- clean ruthenium (0001) surface, reaction MoO2Cl2 → MoO2Cl* + Cl* at a full inhibitor layer of trimethoxy(propyl)silane (bound by Si(nPr)(OMe)3 → SiC6H15O3* + ½ H2; 1.9 per nm²), 1.57 nm² cell, gas at 10 Pa: transition-state theory on rev-vdW-DF2//r²SCAN+rVV10 (remark: not checked against measurements; from a constrained structure, not a true saddle; the adsorbed precursor is ionized, so this holds only at about one per cell; the inhibitors move aside, over an unknown barrier; the rate leaves out the wait in a deeper state, so may be far too fast; the top may be a constrained point on the way into the layer; with estimated vibrations) log10(net TOF / s⁻¹) at 250 °C, without competing reactions -0.7, log10(net TOF / s⁻¹) at 400 °C, without competing reactions -0.6, log10(net TOF / s⁻¹) at 550 °C, without competing reactions -0.6
- tetragonal P42/nmc HfO₂ with In and Ta substituting 6.25% and 6.25% of the cations, respectively, stress-free, one quasi-random Hf28In2Ta2O64 cell: r²SCAN+rVV10 Bader charge of In (average) 2.03 e, Bader charge of Hf (average) 2.74 e, Bader charge of Ta (average) 3.01 e, Bader charge of O (average) -1.36 e
- LaPt₄In (space group No. 216), r2SCAN structure: PBEsol ballistic conductance per unit area across the (001) plane 0.391 ×10¹⁵ S/m², ballistic conductance per unit area across the (110) plane 0.397 ×10¹⁵ S/m², ballistic conductance per unit area across the (111) plane 0.389 ×10¹⁵ S/m²
- adsorbate-free Cu(111), band of the twist of CH2 bonded to C and S (mixed with the rock of CH3 bonded to C; the lower in wavenumber of 2 such; one mode per cell) at the reacting site after the step EtSH → SEt* + H* (EtSH dissociates at a bond to H), 0.9 nm² cell: rev-vdW-DF2 (remark: not checked against measurements; the product may have lower forms) infrared band strength per cell for out-of-plane polarisation 0.0 km/mol